Relaxed structures from a DFT study of these cases:
- an As dangling bond (backed by two Ga and one In) with added Cl near the interface of Al2O3 on In0.5Ga0.5As(110)
- an As dangling bond (backed by two Ga and one In) near the interface of Al2O3 on In0.5Ga0.5As(110)

They can include metastable forms and reference structures, such as a clean host or a free molecule. Learned potentials proposed many of the starting structures, and made any amorphous part.

A periodic cell (Al60As54ClGa30H3In24O90, charge -2), relaxed in HSE06:
262
Lattice="11.849 0 0 0 12.4576 0 0.4713 -0.3127 30.4117" pbc="T T T"
As 7.379 8.417 0.172
As 1.59 4.097 0.301
As 7.839 4.629 0.308
As 1.596 8.292 0.275
As 1.631 0.047 0.387
Cl 8.224 11.968 0.488
Ga 2.999 6.193 0.578
Ga 8.967 6.678 0.607
Ga 9.096 9.974 0.749
As 6.282 1.788 0.863
Ga 2.672 10.359 0.993
Ga 8.518 2.459 1.177
Ga 2.668 2.114 1.26
In 5.964 3.997 2.363
In 0.085 4.165 2.446
In 6.018 8.229 2.427
In 0.263 8.233 2.525
In 11.866 12.417 2.464
As 4.418 6.136 2.61
As 10.369 6.279 2.611
As 10.325 2.082 2.74
As 10.439 10.243 2.747
As 4.425 10.346 2.699
In 5.711 0.17 2.772
As 4.096 2.188 3.206
As 7.525 4.091 4.574
Ga 8.91 6.173 4.641
As 7.526 8.238 4.605
As 1.47 4.179 4.736
Ga 3.058 6.11 4.679
As 1.717 8.213 4.69
Ga 2.998 10.342 4.735
Ga 8.894 10.303 4.689
As 1.477 12.336 4.718
As 7.542 12.403 4.671
Ga 8.905 2.038 4.767
Ga 2.649 2.024 5.041
In 5.952 4.046 6.68
In 5.947 8.219 6.697
In 11.875 8.216 6.684
In 5.95 -0.054 6.757
As 10.272 1.998 6.838
In 11.782 4.136 6.806
As 4.377 6.126 6.771
As 10.21 6.194 6.776
As 4.372 10.315 6.795
As 10.229 10.259 6.78
In 11.795 12.33 6.796
As 4.305 1.997 6.897
As 7.534 4.045 8.813
Ga 2.975 6.126 8.8
Ga 8.876 6.146 8.842
As 1.611 8.209 8.786
As 7.509 8.212 8.825
Ga 2.98 10.29 8.834
Ga 8.88 10.277 8.828
As 1.602 12.361 8.848
As 7.534 -0.087 8.865
Ga 2.971 1.987 8.94
Ga 8.911 1.981 8.884
As 1.591 4.06 8.855
As 4.376 6.101 10.841
In 5.944 -0.096 10.938
In 5.957 4.021 10.893
In 11.878 4.035 10.947
As 10.279 6.113 10.912
In 5.943 8.183 10.901
In 11.879 8.199 10.862
As 4.379 10.269 10.89
As 10.266 10.272 10.879
In 11.886 12.34 10.931
As 4.349 1.963 10.993
As 10.279 1.959 10.971
Ga 3.043 6.098 12.886
As 1.681 8.18 12.905
Ga 8.83 10.291 12.88
Ga 8.9 1.935 13.033
As 1.688 4.024 12.996
As 7.508 4.01 13.017
Ga 8.88 6.072 12.951
As 7.532 8.159 12.987
Ga 3.086 10.248 12.975
As 1.694 12.303 12.989
As 7.475 -0.101 13.064
Ga 3.044 1.94 13.078
In 11.783 8.169 14.832
As 10.227 10.226 14.857
In 11.838 12.257 14.946
As 10.427 1.952 15.018
As 10.309 6.033 14.967
As 4.329 6.091 14.99
In 11.981 4.023 15.074
In 5.974 8.126 15.097
As 4.476 10.259 15.059
As 4.425 1.934 15.185
In 5.964 4.028 15.154
In 6.158 -0.095 15.377
Ga 2.541 6.335 16.676
Ga 2.75 9.94 16.775
Ga 8.939 10.243 16.942
Ga 2.811 1.959 17.041
As 7.892 3.794 16.994
Ga 8.989 5.988 17.042
As 1.668 12.224 16.976
As 1.063 8.198 17.097
As 7.586 8.044 17.195
Ga 9.581 1.733 17.332
As 1.465 4.153 17.335
As 7.807 -0.056 17.451
H 3.501 9.496 18.209
H 7.126 3.888 18.296
O 3.564 6.663 18.252
O 10.39 10.007 18.273
O 10.752 2.823 18.472
O 9.976 5.545 18.843
O 3.434 1.479 18.898
O 10.535 0.488 18.995
O 5.007 4.125 19.098
Al 11.332 4.429 19.082
Al 11.062 11.354 19.186
Al 2.153 0.154 19.314
Al 3.852 5.382 19.396
Al 3.903 8.008 19.363
Al 7.106 8.491 19.624
O 5.298 9.114 19.566
Al 9.811 9.14 19.727
O 8.125 9.913 19.674
O 0.855 11.199 19.771
O 8.838 7.701 19.863
Al 11.2 1.831 19.953
Al 4.056 2.75 19.968
O 6.345 11.617 20.068
O 2.831 4.16 20.203
O 3.29 11.283 20.193
O 1.149 1.391 20.257
Al 6.277 4.076 20.346
Al 9.041 6.068 20.254
O 2.34 8.384 20.291
O 5.981 2.354 20.379
O 0.746 5.738 20.395
O 4.607 6.655 20.39
Al 4.955 10.652 20.373
O 7.388 5.435 20.499
Al 1.974 10.113 20.521
O 11.358 8.58 20.647
Al 6.379 0.734 20.743
O 10.991 3.63 20.73
O 10.145 10.773 20.745
Al 8.162 11.245 20.748
Al 0.854 7.427 20.87
O 8.109 0.579 21.087
O 6.783 7.993 21.386
Al 1.706 4.665 21.47
Al 5.951 6.4 21.536
O 3.594 2.189 21.641
O 10.714 1.213 21.658
Al 1.905 1.831 21.783
O 5.441 4.589 21.828
O 9.881 5.966 21.86
O 5.288 0.446 22.037
Al 11.271 9.979 21.952
O 1.284 9.979 22.137
O 5.056 10.221 22.116
Al 9.066 1.452 22.225
Al 10.27 4.237 22.235
O 7.835 10.526 22.374
O 1.187 3.25 22.489
Al 6.541 9.294 22.544
O 8.803 3.182 22.582
O 2.681 5.479 22.687
O 0.639 7.107 22.684
O 1.462 0.54 22.932
Al 11.514 0.456 23.039
Al 4.871 1.994 22.976
Al 10.706 7.177 22.996
O 5.235 6.646 23.113
O 10.502 8.907 23.151
Al 4.82 11.653 23.234
Al 4.381 5.073 23.303
O 11.119 11.267 23.264
O 9.021 0.468 23.688
O 11.196 4.435 23.704
Al 2.057 9.693 23.704
O 6.51 1.993 23.849
O 2.968 8.206 23.803
Al 2.037 6.653 23.895
Al 8.038 11.424 23.935
O 4.339 3.453 23.997
O 4.118 0.756 24.089
Al 7.65 3.327 24.096
O 3.291 10.918 24.113
O 6.341 11.741 24.145
O 6.226 8.755 24.16
O 11.237 1.606 24.33
Al 0.522 3.036 24.277
Al 4.604 7.678 24.376
Al 2.392 0.611 24.462
O 6.969 4.79 24.593
O 10.206 6.745 24.616
Al 10.801 10.063 24.569
O 2.123 2.289 24.904
O 3.674 6.052 24.876
O 0.775 9.707 24.869
O 8.953 10.311 24.919
Al 9.552 1.315 25.224
Al 6.086 0.672 25.287
O 8.888 2.961 25.309
Al 11.315 5.378 25.261
O 0.992 6.425 25.367
Al 3.75 2.836 25.539
O 12.166 3.882 25.826
O 7.815 0.512 25.939
Al 6.641 8.533 25.879
O 2.133 -0.149 26.009
O 7.623 7.045 26.028
Al 3.413 11.095 25.956
O 4.912 8.188 26.081
Al 6.937 5.347 26.232
Al 9.367 7.065 26.162
O 5.038 11.515 26.236
O 5.037 1.806 26.258
O 10.868 10.328 26.329
Al 3.862 5.644 26.619
O 3.053 4.031 26.699
O 2.629 9.735 26.741
Al 0.758 9.97 26.727
O 10.173 1.488 26.842
O 10.316 5.707 26.769
Al 9.076 10.139 26.751
O 7.223 9.859 26.874
O 5.463 5.511 27.016
Al 9.101 3.098 27.13
Al 1.268 6.831 27.124
Al 1.379 3.695 27.23
O 9.54 8.414 27.262
O 7.85 4.369 27.396
O 2.986 7.003 27.403
O 12.263 8.306 27.524
Al 3.832 8.605 27.453
Al 5.854 10.797 27.645
Al 8.039 0.399 27.737
Al 1.831 0.336 27.832
O 1.042 2.007 27.774
O 0.832 5.294 27.943
O 0.652 11.398 27.918
O 9.188 11.504 27.898
Al 5.021 1.288 28.046
O 6.362 -0.045 28.215
O 3.485 0.534 28.221
O 8.141 2.065 28.242
Al 11.173 1.862 28.252
O 10.528 3.538 28.266
Al 10.934 5.243 28.388
O 4.833 9.627 28.395
Al 10.795 8.305 28.57
O 5.475 2.783 28.739
Al 7.053 3.407 28.803
Al 10.842 11.481 28.764
O 10.65 6.7 29.326
O 10.954 0.631 29.386
O 10.71 9.809 29.474
H 4.489 5.877 29.787
